CsLiY2S4 (space group Cmcm, No. 63)
functional: r2SCAN+rVV10
E_f: -2.14 eV per atom

CaYZn3 (space group Cmcm)
functional: r²SCAN
E_f: -0.34 eV per atom

La3AuO6 (space group P2/m)
functional: r²SCAN
E_f: -2.92 eV per atom

Ag2MgNiF6 (space group Fm-3m, No. 225)
functional: r2SCAN+U
E_f: -2.30 eV per atom

K3NdTb2Te6 (space group C2/m)
functional: r2SCAN+rVV10
E_f: -1.67 eV per atom

YMgSi2 (space group I41/amd, No. 141)
functional: r²SCAN
E_f: -0.51 eV per atom

Ba2CuN2 (space group I4/mmm, No. 139)
functional: r²SCAN
E_f: -0.47 eV per atom

Sc3PdAg2 (space group P4/mmm, No. 123)
functional: r²SCAN
E_f: -0.48 eV per atom

Hf2ZrSe (space group Cmcm, No. 63)
functional: r²SCAN
E_f: -0.70 eV per atom

CoMn5(PO4)6 (space group P1)
functional: r2SCAN+U
E_f: -2.22 eV per atom

UMnGa5 (space group P4/mmm)
functional: r²SCAN
E_f: -0.33 eV per atom

Sr4NiSn8 (space group Pmm2, No. 25)
functional: r²SCAN
E_f: -0.45 eV per atom

KScW2O8 (space group C2/c, No. 15)
functional: r²SCAN
E_f: -2.71 eV per atom

Sc2Co6B (space group I4/mmm, No. 139)
functional: r²SCAN
E_f: -0.18 eV per atom

YCo4Sn4Ge2 (space group I-42m, No. 121)
functional: r²SCAN
E_f: -0.16 eV per atom

Ta3Mo2Pd (space group P4/mmm, No. 123)
functional: r²SCAN
E_f: -0.20 eV per atom

Y2Rh4Ge3 (space group Cmce, No. 64)
functional: r²SCAN
E_f: -0.90 eV per atom

Ba2HgNpS6 (space group P21/c, No. 14)
functional: r2SCAN+rVV10
E_f: -1.54 eV per atom

Sc3Ir4In (space group R-3m, No. 166)
functional: r²SCAN
E_f: -0.93 eV per atom

Tl3MnPu2Se6 (space group C2/m, No. 12)
functional: r2SCAN+rVV10
E_f: -1.14 eV per atom

Ag4Al5 (space group Cm, No. 8)
functional: r²SCAN
E_f: 0.00 eV per atom

RbCeNiF6 (space group P-31c)
functional: r2SCAN+U
E_f: -3.33 eV per atom

KCe2InBr8 (space group P2/m, No. 10)
functional: r2SCAN+U
E_f: -1.91 eV per atom

Sc3Hf5As8 (space group R-3m, No. 166)
functional: r²SCAN
E_f: -1.30 eV per atom

Ta2V3Ir (space group P63/mmc)
functional: r²SCAN
E_f: -0.43 eV per atom

Ag2PaF8 (space group Fmm2, No. 42)
functional: r²SCAN
E_f: -2.80 eV per atom

FeNiGa2 (space group P4/mmm, No. 123)
functional: r²SCAN
E_f: -0.20 eV per atom

Ba8InSn2 (space group Immm, No. 71)
functional: r²SCAN
E_f: -0.45 eV per atom

Zr4BBr6 (space group Pbam, No. 55)
functional: r2SCAN+rVV10
E_f: -1.46 eV per atom

Pd4PtCu7 (space group P-3m1, No. 164)
functional: r²SCAN
E_f: -0.08 eV per atom

Sc6In3Ga (space group P21/m, No. 11)
functional: r²SCAN
E_f: -0.47 eV per atom

Ca8PtZn2 (space group Cm)
functional: r²SCAN
E_f: -0.26 eV per atom